Calculated properties

According to r2SCAN on HSE06 geometries, the B-P pair (B_Si–P_Si) in HfSiO4 (hafnium silicate) [No. 141] (charge -1, spin 1/2, about C1 symmetry, nucleus: O with 1 P at 1.60 Å and 2 Hf at 2.21 to 2.28 Å, 1.6 Å from the atom with the most spin) (remark: this charge is never the stable one) has an e²qQ/h for ¹⁷O of -5.59 MHz and a net unpaired spin inside the atomic Voronoi polyhedron of 0.021 electrons.

At the GGA-PBEsol level, diffusion of the interstitial H along the Σ9 (221)[1-10] symmetric tilt grain boundary in fluorite CoSi2 (remark: not checked against measurements) shows a migration activation energy Ea,m parallel to [1-10] of 0.67 eV, a migration activation energy Ea,m parallel to [11-4] of 0.87 eV, an excess migration barrier over bulk for the easiest direction of 0.37 eV and a migration barrier in the easiest direction minus the bulk's, plus the segregation energy of -0.31 eV.